Calculated properties

Compound & Case & Functional & Remark & Result \\
\hline
Si0.5Ge0.5(100)-(2×1), with one Cl on each dimer atom & etch step (*Si)SiCl3 → *SiCl + SiCl2(g) (SiCl2 leaving; once the site has reacted with 2 Cl2), 1.22 nm² cell & transition-state theory on ωB97M-V//r²SCAN+rVV10 & r2SCAN+rVV10 missed its lab check on barriers; includes the strain of a crowded layer; one random arrangement of the alloy; the products lie above the transition state & log10 of the rate constant of crossing the barrier in s⁻¹ (25 °C) -1.8; log10 of the rate constant of crossing the barrier in s⁻¹ (250 °C) 4.7; log10 of the rate constant of crossing the barrier in s⁻¹ (600 °C) 8.1 \\
H-covered Si(001)-2×1 & reaction Si3H8(g) + H* → Si2H5* + SiH4(g) (exchange with a surface group; the molecule's Si atom gives one of its own H atoms to the leaving group, and takes the surface's) at a surface Si atom, 2.36 nm² cell & transition-state theory on ωB97M-V//r²SCAN+rVV10 & not checked against measurements & log10 of the rate constant of crossing the barrier in s⁻¹ (from the adsorbed state, 800 °C) 5.1; log10 of the rate constant of crossing the barrier in s⁻¹ (from the adsorbed state, 1000 °C) 6.3 \\
α-cristobalite SiO2 cut along the (101) plane and hydroxylated to 4.9 Q³ Si–OH groups per nm² & etch step (*NH)(*O)2SiF + HF(g) + HF(g) → (*NH)(*O)SiF2 + *OH + HF(g) (HF breaking the Si-O back bond, with a second HF as the proton's relay; NH in place of one of the site's O neighbours), simulation cell of 1.63 nm² & transition-state theory on RPBE//r²SCAN+rVV10 & r2SCAN+rVV10 missed its lab check on barriers; a higher saddle may lie on the way & log10 of the rate constant of crossing the barrier in s⁻¹ (from the adsorbed state, 25 °C) -16.6; log10 of the rate constant of crossing the barrier in s⁻¹ (from the adsorbed state, 250 °C) -4.5; log10 of the rate constant of crossing the barrier in s⁻¹ (from the adsorbed state, 600 °C) 1.8 \\